crystal, symmetry, theory, "computed minimum direct gap minus fundamental gap from G0W0, excluding exciton binding [eV]"
KAs4O6Cl, "P6/mmm, hexagonal", G₀W₀@r2SCAN, 0.06
PbInF7, "P21, monoclinic", G₀W₀@r2SCAN, 0.02